Compound & Symmetry & System & Method & Remark & Result \\
\hline
the reaction HfNBr* → HfN* + Br* on Hf/N-terminated HfN(100) & - & - & harmonic transition-state theory on rev-vdW-DF2 & this method missed its lab check on barriers; the program warned about an electronic state & log10 of the forward rate constant in s⁻¹ (200 °C) 6.8; log10 of the forward rate constant in s⁻¹ (300 °C) 7.8; log10 of the forward rate constant in s⁻¹ (400 °C) 8.5; log10 of the backward rate constant in s⁻¹ (300 °C, per site at unit coverages) 10.7 \\
near-interface regular Al–O bond, a-Al$_{2}$O$_{3}$ on a-In$_{3}$GaZn$_{2}$O$_{8}$ & - & 0.0 Å into the amorphous Al2O3 from interface 1, total charge 0, reaction: among the atoms of Al-O + HF, a step that breaks Zn-O, Zn-O, O-H, O-Al and Al-O and forms Ga-O, Zn-O, Zn-O, Zn-O, O-H and Al-O & HISS & one path at one site in one model; a more direct path may be much lower; may include a change elsewhere in the stack; not checked against measurements & energy of the transition state relative to the neutral site alone and HF in the gas 0.75 eV \\
monoclinic HfO2 & P21/c & C on O's site next to N on O's site, charge +2, spin 1/2, on the O site with 3 Hf at a mean 2.08 Å and the O site with 3 Hf at a mean 2.08 Å, about C1 symmetry, nucleus: Hf with 6 O at 2.03 to 2.21 Å and 1 N at 2.37 Å, 3.5 Å from the atom with the most spin & PBEsol on HSE06 geometries & hardly checked against measurements for such a metal; the orbital term is left out, and may be large; the isotropic part lacks core polarization & isotropic ¹⁷⁷Hf hyperfine coupling a 5.53 MHz; axial ¹⁷⁷Hf hyperfine coupling b (A∥ = a + 2b) 1.59 MHz \\
H-terminated Si(100)-(2×1) (one H per dimer atom) & - & band of the O-C stretch of CH3 bonded to O (mixed with the skeletal bend at Si bonded to C, two O and Si; 3 modes per cell) at the reacting site after the step Si-H* + Si(nPr)(OMe)3 → Si-Si(nPr)(OMe)2* + MeOH, cell covering 1.2 square nanometres & rev-vdW-DF2 & the product may have lower forms & mean length of the stretching bonds 1.428 Å \\
one Ni atom on free-standing monolayer 1T-HfSe2 with one Se vacancy in the upper face & - & - & rev-vdW-DF2 on r2SCAN+rVV10 geometries & not checked against measurements & barrier to pass through the sheet from where it lands (from above) 1.20 eV; barrier to pass through the sheet from where it lands (from below) 1.15 eV \\
tetragonal (P42/nmc) ZrO2 with Be on 3.12% of the cation sites and compensating vacancies on 1.56% of the O sites & - & clamped to the polar phase's (111) plane at +2% biaxial strain, in its own lowest orientation, one quasi-random Zr31BeO63 cell & DFT (r2SCAN) & the same calculation in r2SCAN+rVV10 missed its lab check; the tetragonal cell is distorted, and is tetragonal only on average & mean static permittivity (at fixed strain) 34.1; static permittivity normal to the film (at fixed strain, with its fourfold axis at about 55° to the film's normal) 26.3; lowest principal static permittivity (at fixed strain) 20.5; middle principal static permittivity (at fixed strain) 31.0; highest principal static permittivity (at fixed strain) 50.7 \\
cubic scandia & - & C$_\text{i}$ migration, path: the lowest for long-range travel, charge +4 & DFT (r2SCAN) & a rival form or path lies close; not checked against measurements & lowest principal value of the saddle's elastic dipole less the ground state's orientation average (positive if it expands the crystal) -9.0 eV; middle principal value of the saddle's elastic dipole less the ground state's orientation average (positive if it expands the crystal) 2.2 eV; highest principal value of the saddle's elastic dipole less the ground state's orientation average (positive if it expands the crystal) 3.1 eV \\
the gas-phase ion-pair formation e⁻ + AlMe(SMe) → Al(SMe)⁺ + CH3⁻ + e⁻ & - & - & r2SCAN-D4//ωB97X-D3(BJ) & not checked against measurements & thermochemical threshold energy at 0 K 9.99 eV \\
amorphous InGaZnO4 (cooled at 3 K/ps) & - & O atom (bonded to 1 In, 1 Ga and 2 Zn at 2.00 to 2.36 Å), defect-free, quenched sample 3 & HSE06 on r2SCAN geometries & such values missed their lab check; a learned potential made the glass & quadrupole coupling C_Q of ¹⁷O 2.45 MHz \\
L12 NbRu$_{3}$ & Pm$\bar{3}$m & - & RPBE + Boltzmann transport with electron-phonon scattering & the same calculation in r2SCAN missed its lab check on Hall coefficients for a constant mean free path & ordinary weak-field Hall coefficient at 295 K (negative if electron-like) 2.19 ×10⁻¹⁰ m³/C; phonon-limited Hall mobility at 295 K 16 cm²/(V s) \\
amorphous SiO2 with 4.1 OH per nm² & - & reaction O-H* + (O)2SiH(NMe2)* → (O)3SiH* + HNMe2 (later ligand exchange; following O-H* + SiH(NMe2)3 → O-SiH(NMe2)2* + HNMe2 and then O-H* + O-SiH(NMe2)2* → (O)2SiH(NMe2)* + HNMe2; the grafted Si is bonded to two O of the surface), 1.45 nm² cell & rev-vdW-DF2//r2SCAN+rVV10 & not checked against measurements; may be largely strain; one patch of a glass that a learned potential made & reaction energy (to the separated products) 1.66 eV; reaction energy (to the adsorbed products, before desorption) 0.16 eV; desorption energy of the gaseous product 1.49 eV \\
Sc2Ni & Fd-3m & r2SCAN structure & DFT (r2SCAN) & - & ballistic conductance per area (across the (001) plane) 0.195 ×10¹⁵ S/m²; ballistic conductance per area (across the (110) plane) 0.203 ×10¹⁵ S/m²; ballistic conductance per area (across the (111) plane) 0.202 ×10¹⁵ S/m² \\